Computed values

Calculations on ZrNb3N4 (space group Pm-3m, no. 221) with r²SCAN yield a density of 8.00 g/cm³, an energy above competing phases of 185 meV/atom, a cohesive energy of 6.82 eV/atom and a states at Fermi level of 0.45 per eV per atom. Calculations on Mg11Hg4GeTe16 (space group Pmm2, no. 25) with HSEsol yield a volume of 33.5 Å³ per atom. Calculations on CsTa2O5F (space group Pna2_1, no. 33) with r²SCAN yield a density of 6.76 g/cm³, an energy above competing phases of -46 meV/atom and a cohesive energy of 6.67 eV/atom. Calculations on NaW3C2N2 (space group P6_3/mmc, no. 194) with the RPA on formation and cohesion (on r²SCAN's orbitals) yield a formation energy by the RPA of -0.31 eV per atom and a cohesive energy by the RPA of 6.57 eV per atom. With r²SCAN+rVV10, against HSE06's band edges, we obtain for germanium at the arsenic position in WZ AlAs a defect's acceptor level, above the valence-band top of 0.25 eV, a defect's deepest level, from the nearer band edge of 0.25 eV, a peak energy of the acceptor's emission of 2.00 eV and a defect's classical barrier to capture of 7.01 eV. With r²SCAN, we obtain for garnet-type Ca3Sc2Ge3O12 a bulk modulus of 131 GPa. With GGA-PBEsol, we obtain for CaTi4Sn3O12 (space group P-1) a net magnetic moment of 0.00 μB per atom. Calculations on VO (space group Pmmn, no. 59) with r²SCAN+U yield a density of 5.55 g/cm³. As measured, VO (Fm-3m) has a density of 5.76 g/cm³ (288 to 298 K). Calculations on ScTiSb (space group P6_3/mmc, no. 194) with r²SCAN+rVV10 yield a net magnetic moment of 0.00 μB per atom. Calculations on V(NH3)O2F (space group Pc) with r²SCAN+D4 yield a volume of 9.0 Å³ per atom. Calculations on Cs2Ge3Te4 (space group P-3, no. 147) with r²SCAN+rVV10 yield a net magnetic moment of 0.00 μB per atom. Calculations on TaBr3 (space group Pm-3m, no. 221) with r²SCAN+rVV10 yield a net magnetic moment of 0.00 μB per atom.